According to DFT-HSE06, the Li-In pair (LiGa–InGa) in wurtzite gallium nitride [P6_3mc, No. 186] (charge 0, spin 1, about C1 symmetry, nucleus: Ga with 4 N at 1.93 to 1.95 Å, 3.32 Å from the atom with the most spin) has a quadrupole coupling eQVzz/h of ⁶⁹Ga of 13.0 MHz, a field-gradient asymmetry η of 0.18, a net spin on the atom (in its Voronoi cell) of -0.005 electrons, a net s spin on the atom (in its PAW sphere) of -0.006 electrons, a net p spin on the atom (in its PAW sphere) of -0.009 electrons and a net d spin on the atom (in its PAW sphere) of 0.009 electrons.